Calculated properties

- Cd6 Ce1 Li1 [P4/mmm, tetragonal]: r2SCAN meta-GGA states at the Fermi level 0.37 per eV per atom
- Al1 As3 Pt7 Sr2 [I-4m2, tetragonal]: r2SCAN meta-GGA formation energy -0.85 eV per atom
- Ba1 Cs2 Np2 O7 [I4/mmm, tetragonal]: r2SCAN shifted to the HSE06 gap refractive index at long wavelengths 1.94, electronic permittivity 3.78, refractive index at 589 nm 1.99, birefringence at long wavelengths 0.055, birefringence at 589 nm 0.051, Abbe number 28
- Cs2CuCrS4 [C2/c]: r2SCAN+rVV10 net magnetic moment 0.00 μB per atom